Cs<sub>6</sub>Hg<sub>4</sub>Cd (space group No. 186) / r2SCAN+rVV10 / E<sub>form</sub> -0.16 eV per atom
ZrMoO<sub>5</sub> (space group No. 15) / r2SCANh / theoretical bandgap energy 3.35 eV
Ni5Os2 (space group C2/c), (100) surface, no spin / r2SCAN / workfunction 4.69 eV
CsPt2Bi2 (space group I4/mmm), (105) surface / r2SCAN+rVV10 / workfunction 3.03 eV
Ba<sub>3</sub>ThS<sub>7</sub>(100) surface (space group No. 44) / r2SCAN+rVV10 / surface energy σ 0.55 J/m²
P4O7S (space group P-1) / r2SCAN+rVV10 / E<sub>form</sub> -1.72 eV per atom
Ca<sub>2</sub>LaTaO<sub>6</sub> (space group No. 7) / HSE06 / average volume per atom 13.6 Å³/atom
B20 RuGe, temperature: 300 / Boltzmann equation in the hybrid HSE06 / direction-averaged lattice thermal conductivity κ<sub>lat</sub> at 300 K from the HSE06 phonon BTE 11.69 W/(m K) / lowest directional lattice thermal conductivity at 300 K from the Boltzmann transport equation with HSE06 11.69 W/(m K) / ratio of largest to smallest principal lattice thermal conductivity at 300 K from the phonon Boltzmann equation at the HSE06 level 1.00 / mean frequency-normalised phonon linewidth at 300 K from HSE06 Boltzmann transport 0.50 % / relative weight of the Wigner coherence term in κ<sub>lat</sub> at 300 K (BTE with the HSE06 hybrid functional) 1.00 %
K2CdSnO4 (space group C2) / r2SCAN / clamped-ion permittivity ε<sub>∞</sub> computed with the r2SCAN functional 3.30
ZrGe<sub>2</sub> (space group No. 63) / r2SCAN, with independent particles / 193 nm k value of the film 2.87 / Re(ñ) of the film at 193 nm 1.34 / thickness for OD 3 at 193 nm 38 nm
LaBiSb (space group No. 129) / r2SCAN+rVV10 / a* minus b* in the CIE L*a*b* colour space -6.1
Y2Mn2O7 (space group Fd-3m), gap: G0W0, wavelength: 193, period: 100, width: 30, height: 150 / Meep, on r2SCAN with the gap of VASP's G0W0 from r2SCAN / polarization extinction ratio (PER) of the wire grid at 193 nm 23.5 dB / transmission of the wire grid at 193 nm 28 %
RaTi<sub>6</sub>O<sub>13</sub> (space group No. 2) / r2SCANh, of the electrons alone, at long wavelengths / Δn 0.081 / n 2.291
VO (space group No. 59), temperature: 300, mass of: O, mass: 32.0 / Boltzmann equation in the hybrid HSE06, with O's mass set to 32 / phonon ⟨Γ/ω⟩ at 300 K (HSE06, BTE, modified mass for one element) 0.40 % / wave-like tunneling fraction of κ<sub>L</sub> at 300 K from the HSE06 Boltzmann transport equation with one element's atomic mass altered 0.21 % / proportion of heat-carrying phonon scattering due to 4-phonon interactions at 300 K (Peierls-Boltzmann equation, HSE06 hybrid functional, one element assigned a different mass) 11.5 % / MFP above which phonons carry half of the heat at 300 K (HSE06 Boltzmann transport, mass of one element altered) 40.0 nm
Ba<sub>2</sub>PrInTe<sub>5</sub> (space group No. 36) / HSE06 with spin-orbit coupling where it matters (remark: without spin-orbit coupling) / average electron effective mass 0.25 m0
LaCr2Si2C (space group P4/mmm) / r2SCAN, for the best-conducting or the mean polarisation (remark: above a zero of ε1 at 0.35 eV that is too damped to count) / lowest plasmon energy ħω_p (highest-conductivity or averaged polarization) 16.09 eV
NaDyCu6O8 (space group Pm-3) / r2SCAN+U (remark: 4f moments left out) / net magnetic moment μ 0.00 μB/atom
Mg<sub>3</sub>Si<sub>4</sub>O<sub>10</sub>(O<sub>2</sub>) (space group No. 9) / r2SCAN+rVV10 / elastic shear modulus 31 GPa / Young's modulus (Y) 82 GPa
KNd2S3 (space group P63/mmc) / r2SCAN, for the best-conducting or the mean polarisation / interband onset energy (interband ε₂ = 1, best-conducting or average polarisation) 1.52 eV / lowest plasmon energy ħω_p (highest-conductivity or averaged polarization) 1.36 eV
ErPdIn (space group No. 189) / r2SCAN / average volume per atom 21.2 Å³/atom
BaSr<sub>2</sub>Y<sub>2</sub>Cu<sub>2</sub>PtO<sub>10</sub> (space group No. 12) / r2SCAN+U / bulk modulus 119 GPa
Lu<sub>2</sub>ZrO<sub>5</sub> (space group No. 63) / HSE06 / a-axis lattice thermal conductivity at 300 K (BTE, HSE06) 12.87 W/(m K) / b-axis lattice thermal conductivity at 300 K (HSE06, phonon BTE) 9.09 W/(m K) / κ<sub>L</sub>,c (300 K, BTE, HSE06) 14.19 W/(m K) / phonon mean free path at 50% cumulative lattice thermal conductivity at 300 K (BTE, HSE06) 89.5 nm / mean lattice contribution to the thermal conductivity at 300 K with all elements monoisotopic (Boltzmann equation, HSE06) 12.08 W/(m K) / HSE06-BTE ratio of four-phonon to total scattering for heat-conducting modes at T = 300 K 5.0 %
LiBa3Ti5Ta3O21 (space group Cmc21) / LDA / ρ<sub>calc</sub> 6.39 g/cm^3 / decomposition energy (negative if stable) -2 meV atom⁻¹
Zn<sub>2</sub>Mo<sub>3</sub>O<sub>8</sub> (space group No. 186) / Boltzmann equation in r2SCAN+U / κ<sub>C</sub>/(κ<sub>P</sub> + κ<sub>C</sub>) at T = 300 K (r2SCAN+U phonon BTE) 3.37 % / ratio of the largest to the smallest principal lattice thermal conductivity at 300 K in r2SCAN with a Hubbard U correction 1.6 / lowest directional κ<sub>L</sub> at 300 K (r²SCAN+U) 7.12 W/(m K) / average frequency-normalised phonon broadening at 300 K at the r2SCAN+U level 1.3 % / κ<sub>l</sub>,avg (300 K, phonon BTE, r2SCAN+U) 9.95 W/(m K)